Within DFT-r2SCAN, Ta4GeC2N (P-6m2) is found to have a states at Fermi level with spin-orbit coupling of 0.32 per eV per atom.

SnCrPtO6 (P42nm) was studied in DFT-HSE06, where its calculated least direct gap equals 1.64 eV and its calculated band gap with spin-orbit coupling equals 1.57 eV.

Within DFT-r2SCAN, CuY2Ge2 (C2/m) is found to have a formation energy of -0.8 eV/atom.

Within DFT-r2SCAN, CuHf4C2 (Cmcm) is found to have a plasma frequency of 2.84 eV, a rms Fermi velocity of 3.37 ×10⁵ m/s, a resistivity times mean free path of 22.3 ×10⁻¹⁶ Ω m², a lowest plasma frequency of 2.06 eV, a highest plasma frequency of 3.89 eV and a resistivity times mean free path along best axis of 12.7 ×10⁻¹⁶ Ω m².